* Cu2HgGeSTe3 (space group #8), (010) surface, film thickness 12.7 Å: SCAN+rVV10 (remark: doubtful: it includes the strain energy of another functional's geometry) surface energy 0.54 J/m2
* intermetallic Pd3CuZn (space group #63), (001) surface, film thickness 4.0 Å: MACE-MPA-0 (machine-learned potential) surface energy 1.32 J/m2
* Cu2HfP2 (space group P-3m1), (11-20) surface, 9.4 Å film: GGA-PBEsol surface energy 1.39 J/m2
* Ru (space group R-3m), (0001) surface, 4.3 Å film: HSE (remark: doubtful: it includes the strain energy of another functional's geometry) surface energy 2.76 J/m2
* intermetallic SrAgCu (space group #187), (11-20) surface, film thickness 6.7 Å: GGA-PBEsol surface energy 0.85 J/m2
* rubidium copper gold chloride (Rb2CuAuCl6) (space group #139), (100) surface, film thickness 7.0 Å: DFT-LDA (remark: doubtful: it includes the strain energy of another functional's geometry) surface energy 0.26 J/m2
* In2SbTe (space group #123), (110) surface, film thickness 12.2 Å: GGA-PBEsol surface energy 0.31 J/m2
* Nb5W2 (space group I4/mmm), (100) surface, 4.8 Å film: HSE (remark: doubtful: it includes the strain energy of another functional's geometry) surface energy 2.92 J/m2
* MgNb2S4 (space group Pnnm), (001) surface, 6.7 Å film: HISS (remark: doubtful: it includes the strain energy of another functional's geometry) surface energy 1.58 J/m2
* lithium beryllium nitride (LiBeN) (space group #14), (001) surface, film thickness 4.7 Å: r²SCAN surface energy 2.62 J/m2
* Ge3SSeTe (space group #8), (010) surface, film thickness 4.0 Å: PET-MAD-S 1.6 (machine-learned potential) surface energy 0.22 J/m2
* scandium indium sulfide (Sc2In2S) (space group #166), (11-20) surface, film thickness 7.0 Å: GGA-PBEsol surface energy 0.97 J/m2
* rubidium plutonium chloride (Rb2PuCl6) (space group #164), (10-10) surface, film thickness 18.8 Å: r²SCAN (remark: doubtful: it includes the strain energy of another functional's geometry) surface energy -0.02 J/m2
* LaAu2Zn2 (space group I4/mmm), (100) surface, 4.1 Å film: r²SCAN surface energy 1.12 J/m2
* CsCl-type ScZn, (110) surface, film thickness 7.0 Å: r²SCAN surface energy 1.45 J/m2
* intermetallic Nb6PtGa (space group #139), (100) surface, film thickness 9.5 Å: r²SCAN surface energy 2.09 J/m2
* rutile MoO2 (space group P42/mnm), (110) surface, 10.4 Å film: GGA-PBEsol surface energy 1.63 J/m2
* Ba2ZnNAs (space group #11), (010) surface, film thickness 4.1 Å: PET-MAD-S 1.6 (machine-learned potential) surface energy 0.54 J/m2
* W2Si (space group Fddd), (010) surface, 4.2 Å film: MACE-MPA-0 (machine-learned potential) surface energy 2.18 J/m2
* strontium nickel copper silicide (SrNiCuSi) (space group #160), (11-20) surface, film thickness 8.1 Å: optPBE-vdW (remark: doubtful: it includes the strain energy of another functional's geometry) surface energy 1.13 J/m2
* SrFeO2Cl (space group #12), (010) surface, film thickness 7.8 Å: GGA-PBEsol (remark: not the ground state) surface energy 0.51 J/m2
* Ca2AgCu2 (space group C2/c), (010) surface, 11.1 Å film: GGA-PBEsol surface energy 0.88 J/m2
* calcium palladium silver silicide (CaPdAgSi2) (space group #119), (100) surface, film thickness 6.3 Å: HSEsol (remark: doubtful: it includes the strain energy of another functional's geometry) surface energy 1.26 J/m2
* intermetallic BaLa2Pt (space group #166), (11-20) surface, film thickness 6.3 Å: r²SCAN surface energy 0.68 J/m2